Computed values

4H-SiC, doped with 10^19.1 cm⁻³ Al, grown at 1900 °C with anion share 0.8 by VASP (PBEsol with hybrid band edges) -> decimal logarithm of the hole number density per cubic centimetre 16.72, acceptor ionization energy 0.354 eV, log10 of the compensating charge concentration in cm⁻³ 15.74, log₁₀ solid solubility (cm⁻³) 19.93, chemical potential excess over saturation -0.615 eV
Ge, doped with 10^20.41 cm⁻³ Ga, grown at 550 °C by HSE (25% exact exchange in Si, 33% in Ge) defect energies with mass action -> decimal logarithm of the hole number density per cubic centimetre 20.41
Nb-doped WS2 (10^20.46 cm⁻³) grown at 1100 °C with an anion share of 1 by VASP (PBEsol with hybrid band edges) -> decimal logarithm of the hole number density per cubic centimetre 20.46, chemical potential excess over saturation 0.0267 eV
850 °C-grown Si with 10^15/cm³ Ga doping and 10^19.2/cm³ C co-doping by VASP (PBEsol with hybrid band edges) -> decimal logarithm of the hole number density per cubic centimetre 15.00, chemical potential excess over saturation 1.18 eV
Be-doped GaSe (10^17.5 cm⁻³) grown at 600 °C with an anion share of 0 by our DFT code (r²SCAN) -> decimal logarithm of the hole number density per cubic centimetre 16.72, acceptor ionization energy 0.178 eV, log10 of the compensating charge concentration in cm⁻³ 15.47, chemical potential excess over saturation 0.137 eV
SnS, doped with 10^17 cm⁻³ Li, grown at 700 °C with anion share 1 by VASP (PBEsol with hybrid band edges) -> decimal logarithm of the hole number density per cubic centimetre 19.87, log10 of the compensating charge concentration in cm⁻³ 14.64
Na-doped SnSe (10^20.45 cm⁻³) grown at 700 °C with an anion share of 1 by VASP (PBEsol) -> decimal logarithm of the hole number density per cubic centimetre 20.60, log10 of the compensating charge concentration in cm⁻³ 15.98, chemical potential excess over saturation -0.211 eV